Computed values

* tetragonal Sc5Sb4Te (I4/m): r²SCAN+rVV10 (remark: 100% if the elements aren't told apart) percentage of total facet area from the dominant form in the equilibrium morphology 67 %
* tetragonal Ca4LaTe5 (I4/mmm): r²SCAN+rVV10 (remark: 100% if the elements aren't told apart) percentage of total facet area from the dominant form in the equilibrium morphology 65 %
* orthorhombic Ca2Pd5Cu5 (Pmmm): DFT (r2SCAN) (remark: 36% if the elements aren't told apart) percentage of total facet area from the dominant form in the equilibrium morphology 24 %
* rhombohedral Fe6Co (R-3m): DFT (r2SCAN) (remark: 29% if the elements aren't told apart) percentage of total facet area from the dominant form in the equilibrium morphology 16 %
* monoclinic Zn3In2Se6 (Cm): r²SCAN+rVV10 (remark: with most of the surface rearranged) percentage of total facet area from the dominant form in the equilibrium morphology 32 %, flatness of the equilibrium crystal shape 1.07
* tetragonal La4SiTe3 (I4/mmm): r²SCAN+rVV10 (remark: 83% if the elements aren't told apart) percentage of total facet area from the dominant form in the equilibrium morphology 55 %
* orthorhombic BiSc3Te2 (Cmcm): r²SCAN+rVV10 (remark: 53% if the elements aren't told apart) percentage of total facet area from the dominant form in the equilibrium morphology 35 %
* trigonal Fe3Co4Ge2 (P-3m1): DFT (r2SCAN) (remark: 76% if the elements aren't told apart) percentage of total facet area from the dominant form in the equilibrium morphology 44 %